Calculations on a (110) slab of wolframite-type MgMoO₄ (3.6 Å film) with SevenNet-l3i5 (machine-learned potential) yield a surface energy γ of 0.46 J m-2.

Calculations on a (101) slab of MoRh₃Zn₂ (space group P4/mmm) (8.2 Å film) with PET-OMat-S (machine-learned potential) yield a surface energy γ of 2.00 J m-2.

With HSE06, we obtain for a (010) slab of NbVMo₂B₄ (space group Amm2) (7.9 Å film) (remark: doubtful: it includes the strain energy of another functional's geometry) a surface energy γ of 4.32 J m-2.

Calculations on a (100) slab of Ag₈Al₃ (space group C2/m) (8.8 Å film) with PBEsol yield a surface energy γ of 1.30 J m-2.

Calculations on the (10-10) surface of Ca3RhIn3Ge2 (space group P-62m) (19.0 Å film) with PBEsol yield a surface energy γ of 0.98 J m-2.

With LDA, we obtain for the (010) surface of Ag6ZnGa5 (space group C2/m) (13.1 Å film) (remark: doubtful: it includes the strain energy of another functional's geometry) a surface energy γ of 0.94 J m-2.

With BEEF-vdW, we obtain for a (010) slab of ZnGaSnSb₃ (space group Imm2) (8.9 Å film) (remark: doubtful: it includes the strain energy of another functional's geometry) a surface energy γ of 0.51 J m-2.

Calculations on the (11-20) surface of MgScPd4Sn2 (space group R-3m) (4.6 Å film) with PBEsol yield a surface energy γ of 1.12 J m-2.

Calculations on a (110) slab of Sc₂PtPd (space group Fm-3m) (13.8 Å film) with PBEsol yield a surface energy γ of 1.34 J m-2.

Calculations on a (100) slab of AcHO₂ (space group P2₁/m) (4.3 Å film) with r²SCAN+D3(BJ)-ATM (remark: doubtful: it includes the strain energy of another functional's geometry) yield a surface energy γ of 0.63 J m-2.

Calculations on a (110) slab of Ca₂Cr₃O₈ (space group C2/m) (5.1 Å film) with PBEsol yield a surface energy γ of 0.68 J m-2.

Calculations on the (0001) surface of Sc4Ir2Si (space group R-3m) (14.6 Å film) with HSE06 (remark: doubtful: it includes the strain energy of another functional's geometry) yield a surface energy γ of 1.14 J m-2.

With LDA, we obtain for a (010) slab of Rb₂AgTaS₄ (space group Fddd) (16.9 Å film) (remark: doubtful: it includes the strain energy of another functional's geometry) a surface energy γ of 0.28 J m-2.

Calculations on a (11-20) slab of Sc₂InS (space group R3m) (8.8 Å film) with rev-vdW-DF2 (remark: doubtful: it includes the strain energy of another functional's geometry) yield a surface energy γ of 1.25 J m-2.

With PBEsol+U, we obtain for a (001) slab of FeVO₄-IV (9.5 Å film) (remark: not the ground state; doubtful: it includes the strain energy of another functional's geometry) a surface energy γ of 1.24 J m-2.

With r2SCAN, we obtain for a (0001) slab of Na₃ScBr₆ (space group P-31c) (6.5 Å film) (remark: doubtful: it includes the strain energy of another functional's geometry) a surface energy γ of 0.17 J m-2.